Simulation summary

When GeSbZr (P4/nmm) is calculated with r²SCAN, the resistivity rise at 300 K is 0.36 % per K, the resistivity at 77 K is 3.4 μΩ cm, the resistivity of 8nm wire along best of three axes at 300 K is 37 μΩ cm, the current weighted mean free path at 300 K is 8.9 nm, the Drude lifetime at 300 K is 11 fs and the electronic thermal conductivity by Wiedemann Franz at 300 K is 32 W/(m K).
When PrPtSb (P6₃mc) is calculated with r²SCAN, the resistivity rise at 300 K is 0.34 % per K, the resistivity at 77 K is 12 μΩ cm, the resistivity of 8nm wire along best of three axes at 300 K is 87 μΩ cm, the current weighted mean free path at 300 K is 9.6 nm, the Drude lifetime at 300 K is 15 fs and the electronic thermal conductivity by Wiedemann Franz at 300 K is 13 W/(m K).
When YCuSb2 (P4/nmm) is calculated with PBEsol + spin-orbit coupling, the resistivity rise at 300 K is 0.35 % per K, the resistivity at 77 K is 3.4 μΩ cm, the resistivity of 8nm wire along best of three axes at 300 K is 36 μΩ cm, the current weighted mean free path at 300 K is 11 nm, the Drude lifetime at 300 K is 11 fs and the electronic thermal conductivity by Wiedemann Franz at 300 K is 40 W/(m K).
We ran PBEsol + spin-orbit coupling on GaPt₅Ti (P4/mmm) and found that its resistivity rise at 300 K is 0.35 % per K, its resistivity at 77 K is 2.9 μΩ cm, its resistivity of 8nm wire along best of three axes at 300 K is 28 μΩ cm, its current weighted mean free path at 300 K is 16 nm, its Drude lifetime at 300 K is 23 fs and its electronic thermal conductivity by Wiedemann Franz at 300 K is 45 W/(m K).
We ran PBEsol + spin-orbit coupling on SrMg2Pt (Cmcm) and found that its resistivity rise at 300 K is 0.36 % per K, its resistivity at 77 K is 3.9 μΩ cm, its resistivity of 8nm wire along best of three axes at 300 K is 25 μΩ cm, its current weighted mean free path at 300 K is 10 nm, its Drude lifetime at 300 K is 16 fs and its electronic thermal conductivity by Wiedemann Franz at 300 K is 34 W/(m K).
We ran r²SCAN on Ag₂La (Imma) and found that its resistivity rise at 300 K is 0.34 % per K, its resistivity at 77 K is 10 μΩ cm, its resistivity of 8nm wire along best of three axes at 300 K is 49 μΩ cm, its current weighted mean free path at 300 K is 3.9 nm, its Drude lifetime at 300 K is 7.1 fs and its electronic thermal conductivity by Wiedemann Franz at 300 K is 16 W/(m K).
We ran r²SCAN on CuLaSb₂ (P4/nmm) and found that its resistivity rise at 300 K is 0.34 % per K, its resistivity at 77 K is 6.7 μΩ cm, its resistivity of 8nm wire along best of three axes at 300 K is 43 μΩ cm, its current weighted mean free path at 300 K is 6.4 nm, its Drude lifetime at 300 K is 6.7 fs and its electronic thermal conductivity by Wiedemann Franz at 300 K is 23 W/(m K).
When GaIr₄MgSc₂ (P4/mmm) is calculated with r²SCAN, the resistivity rise at 300 K is 0.36 % per K, the resistivity at 77 K is 1.0 μΩ cm, the resistivity of 8nm wire along best of three axes at 300 K is 14 μΩ cm, the current weighted mean free path at 300 K is 24 nm, the Drude lifetime at 300 K is 28 fs and the electronic thermal conductivity by Wiedemann Franz at 300 K is 120 W/(m K).
When Ca₄PtZn₃ (Pmm2) is calculated with PBEsol + spin-orbit coupling, the resistivity rise at 300 K is 0.35 % per K, the resistivity at 77 K is 5.8 μΩ cm, the resistivity of 8nm wire along best of three axes at 300 K is 27 μΩ cm, the current weighted mean free path at 300 K is 6.5 nm, the Drude lifetime at 300 K is 12 fs and the electronic thermal conductivity by Wiedemann Franz at 300 K is 24 W/(m K).
When rammelsbergite (nickel diarsenide) (Pnnm) is calculated with r²SCAN, the resistivity rise at 300 K is 0.38 % per K, the resistivity at 77 K is 2.1 μΩ cm, the resistivity of 8nm wire along best of three axes at 300 K is 28 μΩ cm, the current weighted mean free path at 300 K is 12 nm, the Drude lifetime at 300 K is 18 fs and the electronic thermal conductivity by Wiedemann Franz at 300 K is 46 W/(m K).
We ran r²SCAN on SrPd2As2 (I4/mmm) and found that its resistivity rise at 300 K is 0.34 % per K, its resistivity at 77 K is 6.4 μΩ cm, its resistivity of 8nm wire along best of three axes at 300 K is 31 μΩ cm, its current weighted mean free path at 300 K is 5.4 nm, its Drude lifetime at 300 K is 7.0 fs and its electronic thermal conductivity by Wiedemann Franz at 300 K is 24 W/(m K).
When Ho₂PbPd₂ (P4/mbm) is calculated with r²SCAN, the resistivity rise at 300 K is 0.34 % per K, the resistivity at 77 K is 5.9 μΩ cm, the resistivity of 8nm wire along best of three axes at 300 K is 24 μΩ cm, the current weighted mean free path at 300 K is 6.4 nm, the Drude lifetime at 300 K is 9.3 fs and the electronic thermal conductivity by Wiedemann Franz at 300 K is 27 W/(m K).